Computed values

a-HfO2 (F coverage: 6.7 nm⁻²), MoCl5 adsorbed on a full inhibitor layer of butanethiol (bound by BuSH + F* → C4H9S* + HF; 4.2 per nm²), A = 1.19 nm² per cell by HSE06-D3(BJ)//r²SCAN+rVV10 (remark: not checked against measurements; one patch of a glass that a learned potential made; the slab has a lower form) → molecular E_ads, negative for exothermic adsorption -0.80 eV
clean C54-TiSi2(001) relative to a-SiO2 with a surface coverage of 4.1 OH nm⁻², initial uptake of (2,4-dimethylpentadienyl)(ethylcyclopentadienyl)ruthenium with no inhibitor, at 10 Pa precursor by transition-state theory on rev-vdW-DF2//r²SCAN+rVV10 (no better than guessing on published processes) (remark: this method missed its lab check on sticking probabilities; first steps on ideal surfaces, not a film's selectivity; one patch of a glass that a learned potential made; the slab has a lower form; this approach missed its lab check on selectivity; uptake on SiO2 is rough; uptake on TiSi2(001) may be too high) → decimal log of the ratio of uptake rates on TiSi2(001) and on SiO2 at 250 °C 8.1, decimal log of the ratio of uptake rates on TiSi2(001) and on SiO2 at 350 °C 6.6
hydroxylated monoclinic ZrO2(-111), with 4.5 bridging OH per nm², carrying the product of Mo(C6H6)2 → Mo(C6H6)* + C6H6, H2 adsorbed, A = 1.33 nm² per cell by r²SCAN+rVV10 (remark: the precursor's own reaction is doubtful) → shortest H–Zr distance between the molecule and the surface (H in the molecule, Zr in the surface) 3.29 Å, net Bader charge on the adsorbed molecule -0.01 e
clean Rh(111), reaction Hf(NMe2)4 → C8H23HfN4* + H* (by C-H scission; Hf(NMe2)4 = tetrakis(dimethylamido)hafnium) at a full inhibitor layer of (dimethylamino)trimethylsilane (bound by SiMe3(NMe2) → SiC5H14N* + ½ H2; 2.0 per nm²), surface cell area 0.99 nm², p = 10 Pa by transition-state theory on rev-vdW-DF2//r²SCAN+rVV10 (remark: not checked against measurements; assumes that the H is carried off; its electronic state is in doubt; r2SCAN+rVV10's magnetism here may be an artefact; with estimated vibrations) → log10 of net reaction events per site per second at 150 °C, disregarding competing reactions -6.2, log10 of net reaction events per site per second at 250 °C, disregarding competing reactions -6.3, log10 of net reaction events per site per second at 350 °C, disregarding competing reactions -6.4
a-Si3N4 with an areal density of 4.3 per nm² for NH2 and 4.3 per nm² for NH, reaction N-H* + Hf(NMe2)4 → N-Hf(NMe2)3* + HNMe2 (Hf(NMe2)4 = tetrakis(dimethylamido)hafnium) at a full inhibitor layer of (3-aminopropyl)triethoxysilane (bound by APTES → SiC9H22NO3* + H*; 1.7 per nm²), A = 1.16 nm² per cell by optB88-vdW//r²SCAN+rVV10 (remark: not checked against measurements; its edge-sharing tetrahedra may be unusually reactive; one patch of a glass that a learned potential made; the reference layer relaxed to a lower form; the slab has a lower form) → reaction energy from the separated reactants to the adsorbed products -1.38 eV
bare TiN(100), reaction 2 PC4H10O3* → PC4H10O2* + PC4H9O3* + HO* at a full inhibitor layer of butylphosphonic acid (bound by BuPO3H2 → PC4H10O3* + ½ H2; 5.6 per nm²), 1.78 nm² cell by transition-state theory on r²SCAN+rVV10 (remark: this method missed its lab check on layers' densities and losses; with estimated vibrations) → Arrhenius E_a,fwd at 250 °C 2.72 eV, logarithmic forward prefactor log10(ν_f/s⁻¹) at 250 °C 13.3, log10 of the first-order rate constant of the forward reaction in s⁻¹ at 250 °C -12.8, base-10 logarithm of the per-site forward rate in s⁻¹ at 250 °C, assuming no reverse reaction -12.8
dimerized Si(100)-(2×1) slab bearing one NH2 per dimer along one side of the row and one H per dimer along the other, MoO2Cl2 adsorbed on a full inhibitor layer of butanethiol (bound by BuSH + NH2* → C4H9S* + NH3; 3.4 per nm²), less one molecule per cell,, surface cell area 1.18 nm², p = 10 Pa by transition-state theory on HSE06-D3(BJ)//r²SCAN+rVV10 (remark: not checked against measurements; with estimated vibrations) → log10 of the equilibrium fractional coverage by the intact molecule at 400 °C, ignoring reactions -2.4
amorphous SiO2 surface with an OH density of 4.1 nm⁻², reaction O-H* + Ru(EtCp)2 → O-Ru(EtCp)* + EtCpH (Ru(EtCp)2 = bis(ethylcyclopentadienyl)ruthenium) at a full inhibitor layer of tris(dimethylamino)(methyl)silane (bound by SiMe(NMe2)3 + H* → SiC5H15N2* + C2H7N; 1.4 per nm²), less one molecule per cell,, surface cell area 1.45 nm², p = 10 Pa by transition-state theory on rev-vdW-DF2//r²SCAN+rVV10 (remark: not checked against measurements; one patch of a glass that a learned potential made; the slab has a lower form; with estimated vibrations) → log10[k_des(product) (s⁻¹)] at 250 °C 0.4, log10 of the reaction probability per surface collision at 250 °C -16.2
clean Mo(110), tris(tert-butoxy)(hydroxy)silane adsorbed on a full inhibitor layer of butanethiol (bound by BuSH → C4H9S* + ½ H2; 5.9 per nm²), less one molecule per cell,, surface cell area 1.54 nm², p = 10 Pa by transition-state theory on r²SCAN+rVV10 (remark: not checked against measurements; with estimated vibrations) → log10 of the equilibrium fractional coverage by the intact molecule at 250 °C, ignoring reactions -9.2
wz-CoO(0001) with 5.7 bridging OH nm⁻², as a model of the native oxide on cobalt, bis(ethylbenzene)molybdenum adsorbed, surface cell area 1.40 nm², p = 10 Pa by transition-state theory on optB88-vdW//r²SCAN+rVV10 (remark: not checked against measurements; this method nearly closes the oxide's gap) → log10 of the equilibrium fractional coverage by the intact molecule at 250 °C, ignoring reactions -3.4
amorphous Al2O3 with 7.2 F per nm², MoCl5 adsorbed, 1.11 nm² cell, gas at 10 Pa by transition-state theory on rev-vdW-DF2//r²SCAN+rVV10 (remark: not checked against measurements; includes a rearrangement of the surface; one patch of a glass that a learned potential made; the adsorbed molecule has a nearly broken bond; the slab has a lower form) → log10 of the equilibrium fractional coverage by the intact molecule at 250 °C, ignoring reactions -1.3
disordered RuO2 layer on Ru(0001), with 3.8 OH per nm² (a model of ruthenium's native oxide), MoCl5 adsorbed on a full inhibitor layer of acetylacetone (enol) (bound by Hacac + OH* → C5H7O2* + H2O; 2.5 per nm²), less one molecule per cell,, 1.57 nm² cell by r²SCAN+rVV10 (remark: not checked against measurements; includes a rearrangement of the surface; one patch of a glass that a learned potential made) → molecular E_ads, negative for exothermic adsorption -2.18 eV
bare Ru(0001), reaction TiI4 → TiI3* + I* at a full inhibitor layer of aniline (bound by aniline → C6H6N* + ½ H2; 1.9 per nm²), less one molecule per cell,, 1.57 nm² cell, gas at 10 Pa by transition-state theory on r²SCAN+rVV10 (remark: not checked against measurements; an unconfirmed saddle; other bonds change too; with estimated vibrations) → log10 of the reverse rate constant in s⁻¹ at 400 °C 12.0, log10 of the reaction probability per surface collision at 400 °C 0.0
clean Pt(111), reaction [C4H9O3P]H* + MoCl5 → [C4H9O3P]MoCl4* + HCl at a full inhibitor layer of butylphosphonic acid (bound by BuPO3H2 → PC4H10O3* + ½ H2; 4.8 per nm²), A = 1.67 nm² per cell by r²SCAN+rVV10 (remark: not checked against measurements; from a constrained structure, not a true saddle; the products lie above the transition state) → ΔE‡ relative to the separated reactants -0.33 eV
clean Cu(111), reaction [C6H6N]* + Hf(MeCp)2Me2 → Me* + [C6H6N]Hf(MeCp)2Me (Hf(MeCp)2Me2 = dimethylbis(methylcyclopentadienyl)hafnium) at a full inhibitor layer of aniline (bound by aniline → C6H6N* + ½ H2; 5.4 per nm²), less one molecule per cell,, surface cell area 1.48 nm², p = 10 Pa by transition-state theory on optB88-vdW//r²SCAN+rVV10 (remark: not checked against measurements; a higher saddle may lie on the way; a lower path may exist; a surface atom is drawn up, over an unknown barrier; an inhibitor lifts off the surface, over an unknown barrier; an unconfirmed saddle; with estimated vibrations) → Arrhenius activation energy of the reaction from the adsorbed state at 250 °C 2.05 eV, log10 of the rate constant from the adsorbed state in s⁻¹ at 250 °C -7.6, log10 of the reverse rate constant in s⁻¹ at 250 °C 6.7, log10 of the reaction probability per surface collision at 250 °C -18.8
Cu2O(100) with 5.6×10¹⁴ cm⁻² bridging OH (copper native oxide model), HfCl4 adsorbed on a full inhibitor layer of bis(dimethylamino)dimethylsilane (bound by SiMe2(NMe2)2 + H* → SiC4H12N* + C2H7N; 1.4 per nm²), less one molecule per cell,, A = 1.43 nm² per cell by r²SCAN+rVV10 (remark: not checked against measurements) → molecular E_ads, negative for exothermic adsorption -1.91 eV